Computed values

Within r2SCAN meta-GGA, the Cu3Au4Al (100) surface in I4/mmm is found to have a work function Φ of 4.8 eV.
the Na2Mn2Si2O7 (100) surface in P21/c was studied in r2SCAN+U, where its adsorption energy for H2O bound to a cationic metal or metalloid centre equals -1.05 eV, its adsorption energy for NH3 bound to a cationic metal or metalloid centre equals -0.98 eV and its relative energy of adsorption ΔEad(H2O) − ΔEad(NH3) at a surface metal or metalloid ion equals -0.06 eV.
Within r2SCAN meta-GGA, the CoNiSi2 (11-1) surface in P21/m (non-spin-polarized) is found to have a work function Φ of 4.7 eV.
the D022 NbGa3 (101) surface was studied in r2SCAN meta-GGA, where its surface formation energy equals 1.5 J/m².
Within r2SCAN+rVV10, 1T-TiS2 is found to have a calculated direct band gap of 0.62 eV.
Zn16Nb7PN24 in Pm was studied in r2SCANh, where its calculated VBM–CBM gap equals 3.1 eV.
the La27MgIr17 (-111) surface in P1 was studied in r2SCAN meta-GGA, where its surface formation energy equals 0.8 J/m².
Within HSE06 hybrid DFT, Sr16Y8Ta7NbO48 in I4/m is found to have a calculated band gap including spin-orbit coupling of 5.21 eV.